DFT results

Hf4NbRu5 (space group P4/mmm); r²SCAN; elastic tensor component C<sub>11</sub> 366 GPa; elastic tensor component C<sub>12</sub> 148 GPa; elastic tensor component C<sub>13</sub> 133 GPa; elastic tensor component C<sub>33</sub> 386 GPa; elastic tensor component C<sub>44</sub> 83.6 GPa; elastic tensor component C<sub>66</sub> 85.6 GPa
triclinic C<sub>12</sub>H<sub>20</sub>N<sub>2</sub>O<sub>6</sub> (space group P-1); r2SCAN+rVV10; elastic tensor component C<sub>45</sub> 5.2 GPa; elastic tensor component C<sub>46</sub> 8.1 GPa; elastic tensor component C<sub>56</sub> 4.6 GPa
tetragonal CaMg<sub>14</sub>Hf (space group P4/mmm); r²SCAN; elastic tensor component C<sub>11</sub> 65.2 GPa; elastic tensor component C<sub>12</sub> 20.8 GPa; elastic tensor component C<sub>13</sub> 38.4 GPa; elastic tensor component C<sub>33</sub> 39.4 GPa; elastic tensor component C<sub>44</sub> 37.4 GPa; elastic tensor component C<sub>66</sub> 29.9 GPa
monoclinic MnAu<sub>3</sub>Zn (space group P2<sub>1</sub>/m); r²SCAN; elastic tensor component C<sub>46</sub> 1.8 GPa
monoclinic MgSc<sub>3</sub>Hf<sub>2</sub>N<sub>6</sub> (space group C2/m); r²SCAN; elastic tensor component C<sub>46</sub> 1.4 GPa
Sc2SnC (space group P63/mmc); r²SCAN; elastic tensor component C<sub>11</sub> 201 GPa; elastic tensor component C<sub>12</sub> 60.3 GPa; elastic tensor component C<sub>13</sub> 46.0 GPa; elastic tensor component C<sub>33</sub> 199 GPa; elastic tensor component C<sub>44</sub> 62.1 GPa
monoclinic La<sub>4</sub>PtN<sub>2</sub>Te<sub>2</sub> (space group C2/m); r2SCAN+rVV10; elastic tensor component C<sub>44</sub> 21.3 GPa; elastic tensor component C<sub>55</sub> 28.6 GPa; elastic tensor component C<sub>66</sub> 36.4 GPa; elastic tensor component C<sub>15</sub> -1.4 GPa; elastic tensor component C<sub>25</sub> -4.3 GPa; elastic tensor component C<sub>35</sub> 1.8 GPa
rhombohedral Sr<sub>2</sub>Mg<sub>15</sub>Al<sub>2</sub> (space group R-3m); r²SCAN; elastic tensor component C<sub>11</sub> 74.0 GPa; elastic tensor component C<sub>12</sub> 20.1 GPa; elastic tensor component C<sub>13</sub> 13.1 GPa; elastic tensor component C<sub>33</sub> 87.0 GPa; elastic tensor component C<sub>44</sub> 29.4 GPa; elastic tensor component C<sub>14</sub> 0.1 GPa
monoclinic Ca<sub>3</sub>Pt<sub>4</sub>Ga<sub>2</sub> (space group C2/m); r²SCAN; elastic tensor component C<sub>44</sub> 43.0 GPa; elastic tensor component C<sub>55</sub> 26.6 GPa; elastic tensor component C<sub>66</sub> 27.4 GPa; elastic tensor component C<sub>15</sub> 4.6 GPa; elastic tensor component C<sub>25</sub> 3.6 GPa; elastic tensor component C<sub>35</sub> 10.6 GPa
Hg(IO3)2 (space group P21); r2SCAN+rVV10; elastic tensor component C<sub>46</sub> 1.1 GPa
orthorhombic TaMoRhPt (space group Pmmm); r²SCAN; elastic tensor component C<sub>11</sub> 385 GPa; elastic tensor component C<sub>12</sub> 260 GPa; elastic tensor component C<sub>13</sub> 185 GPa; elastic tensor component C<sub>22</sub> 391 GPa; elastic tensor component C<sub>23</sub> 184 GPa; elastic tensor component C<sub>33</sub> 477 GPa
tetragonal SnGe<sub>2</sub>As<sub>4</sub> (space group P-42m); r2SCAN+rVV10; elastic tensor component C<sub>11</sub> 84.5 GPa; elastic tensor component C<sub>12</sub> 46.0 GPa; elastic tensor component C<sub>13</sub> 34.9 GPa; elastic tensor component C<sub>33</sub> 78.7 GPa; elastic tensor component C<sub>44</sub> 34.9 GPa; elastic tensor component C<sub>66</sub> 45.7 GPa
Mn2RuRh (space group P4/mmm); r²SCAN; elastic tensor component C<sub>11</sub> 276 GPa; elastic tensor component C<sub>12</sub> 160 GPa; elastic tensor component C<sub>13</sub> 153 GPa; elastic tensor component C<sub>33</sub> 283 GPa; elastic tensor component C<sub>44</sub> 134 GPa; elastic tensor component C<sub>66</sub> 137 GPa
tetragonal BaCd<sub>2</sub>Ge<sub>2</sub> (space group I4/mmm); r²SCAN; elastic tensor component C<sub>11</sub> 92.9 GPa; elastic tensor component C<sub>12</sub> 24.1 GPa; elastic tensor component C<sub>13</sub> 38.9 GPa; elastic tensor component C<sub>33</sub> 75.1 GPa; elastic tensor component C<sub>44</sub> 30.5 GPa; elastic tensor component C<sub>66</sub> 24.9 GPa
hexagonal HfAgSi (space group P-6m2); r²SCAN; elastic tensor component C<sub>11</sub> 214 GPa; elastic tensor component C<sub>12</sub> 149 GPa; elastic tensor component C<sub>13</sub> 101 GPa; elastic tensor component C<sub>33</sub> 186 GPa; elastic tensor component C<sub>44</sub> 85.8 GPa
monoclinic K<sub>3</sub>SnSe<sub>3</sub> (space group P2<sub>1</sub>/c); r2SCAN+rVV10; elastic tensor component C<sub>11</sub> 30.9 GPa; elastic tensor component C<sub>12</sub> 13.1 GPa; elastic tensor component C<sub>13</sub> 14.1 GPa; elastic tensor component C<sub>22</sub> 34.5 GPa; elastic tensor component C<sub>23</sub> 11.6 GPa; elastic tensor component C<sub>33</sub> 42.6 GPa
orthorhombic LaAg<sub>2</sub>Ga (space group Amm2); r²SCAN; elastic tensor component C<sub>11</sub> 98.7 GPa; elastic tensor component C<sub>12</sub> 64.6 GPa; elastic tensor component C<sub>13</sub> 53.2 GPa; elastic tensor component C<sub>22</sub> 118 GPa; elastic tensor component C<sub>23</sub> 48.9 GPa; elastic tensor component C<sub>33</sub> 106 GPa
C10H13ClO2 (space group P21); r2SCAN+rVV10; elastic tensor component C<sub>46</sub> 1.2 GPa
monoclinic In<sub>5</sub>Ga<sub>4</sub>Sn (space group Cm); r²SCAN; elastic tensor component C<sub>11</sub> 57.9 GPa; elastic tensor component C<sub>12</sub> 49.5 GPa; elastic tensor component C<sub>13</sub> 37.1 GPa; elastic tensor component C<sub>22</sub> 54.9 GPa; elastic tensor component C<sub>23</sub> 26.8 GPa; elastic tensor component C<sub>33</sub> 80.7 GPa
orthorhombic Sr<sub>2</sub>Cu<sub>2</sub>O<sub>5</sub> (space group Pbam); r²SCAN; elastic tensor component C<sub>11</sub> 189 GPa; elastic tensor component C<sub>12</sub> 74.3 GPa; elastic tensor component C<sub>13</sub> 91.5 GPa; elastic tensor component C<sub>22</sub> 184 GPa; elastic tensor component C<sub>23</sub> 101 GPa; elastic tensor component C<sub>33</sub> 236 GPa
orthorhombic ZrTi<sub>2</sub>Rh<sub>2</sub>In<sub>3</sub> (space group Amm2); r²SCAN; elastic tensor component C<sub>11</sub> 180 GPa; elastic tensor component C<sub>12</sub> 88.9 GPa; elastic tensor component C<sub>13</sub> 87.2 GPa; elastic tensor component C<sub>22</sub> 218 GPa; elastic tensor component C<sub>23</sub> 110 GPa; elastic tensor component C<sub>33</sub> 214 GPa
monoclinic C<sub>11</sub>H<sub>14</sub>N<sub>2</sub>O<sub>5</sub> (space group P2<sub>1</sub>); r2SCAN+rVV10; elastic tensor component C<sub>44</sub> 9.1 GPa; elastic tensor component C<sub>55</sub> 4.4 GPa; elastic tensor component C<sub>66</sub> 11.7 GPa; elastic tensor component C<sub>15</sub> 2.4 GPa; elastic tensor component C<sub>25</sub> 0.4 GPa; elastic tensor component C<sub>35</sub> 2.1 GPa
Zr4AlSi (space group P4/mcc); r²SCAN; elastic tensor component C<sub>11</sub> 178 GPa; elastic tensor component C<sub>12</sub> 77.7 GPa; elastic tensor component C<sub>13</sub> 80.9 GPa; elastic tensor component C<sub>33</sub> 216 GPa; elastic tensor component C<sub>44</sub> 96.3 GPa; elastic tensor component C<sub>66</sub> 73.0 GPa
monoclinic LaYO<sub>2</sub>(O<sub>2</sub>) (space group Cm); r²SCAN; elastic tensor component C<sub>44</sub> 67.1 GPa; elastic tensor component C<sub>55</sub> 79.4 GPa; elastic tensor component C<sub>66</sub> 63.9 GPa; elastic tensor component C<sub>15</sub> -14.5 GPa; elastic tensor component C<sub>25</sub> 10.2 GPa; elastic tensor component C<sub>35</sub> 21.4 GPa
monoclinic La<sub>6</sub>SnS<sub>5</sub> (space group C2/m); r2SCAN+rVV10; elastic tensor component C<sub>46</sub> 26.9 GPa
K2MgPt2O6 (space group C2/m); r²SCAN; elastic tensor component C<sub>11</sub> 218 GPa; elastic tensor component C<sub>12</sub> 71.3 GPa; elastic tensor component C<sub>13</sub> 44.8 GPa; elastic tensor component C<sub>22</sub> 215 GPa; elastic tensor component C<sub>23</sub> 43.7 GPa; elastic tensor component C<sub>33</sub> 127 GPa
fredrikssonite (Mg<sub>2</sub>MnO<sub>2</sub>(BO<sub>3</sub>)); r2SCAN+U; elastic tensor component C<sub>11</sub> 333 GPa; elastic tensor component C<sub>12</sub> 111 GPa; elastic tensor component C<sub>13</sub> 83.9 GPa; elastic tensor component C<sub>22</sub> 307 GPa; elastic tensor component C<sub>23</sub> 74.6 GPa; elastic tensor component C<sub>33</sub> 319 GPa
monoclinic Ti<sub>2</sub>Pt<sub>3</sub>Zn (space group C2/m); r²SCAN; elastic tensor component C<sub>46</sub> 22.8 GPa
orthorhombic ZrNi<sub>6</sub>Ga<sub>6</sub> (space group Immm); r²SCAN; elastic tensor component C<sub>11</sub> 256 GPa; elastic tensor component C<sub>12</sub> 102 GPa; elastic tensor component C<sub>13</sub> 105 GPa; elastic tensor component C<sub>22</sub> 333 GPa; elastic tensor component C<sub>23</sub> 102 GPa; elastic tensor component C<sub>33</sub> 261 GPa
Cu3GeSe2S2 (space group C2); r²SCAN; elastic tensor component C<sub>44</sub> 41.0 GPa; elastic tensor component C<sub>55</sub> 26.9 GPa; elastic tensor component C<sub>66</sub> 42.6 GPa; elastic tensor component C<sub>15</sub> -11.5 GPa; elastic tensor component C<sub>25</sub> 0.5 GPa; elastic tensor component C<sub>35</sub> 11.7 GPa
cubic Ti<sub>3</sub>Zn<sub>3</sub>C (space group Fd-3m); r²SCAN; elastic tensor component C<sub>11</sub> 271 GPa; elastic tensor component C<sub>12</sub> 76.1 GPa; elastic tensor component C<sub>44</sub> 98.7 GPa
beta-FeSO<sub>4</sub>; r2SCAN+U; elastic tensor component C<sub>44</sub> 42.3 GPa; elastic tensor component C<sub>55</sub> 40.8 GPa; elastic tensor component C<sub>66</sub> 49.3 GPa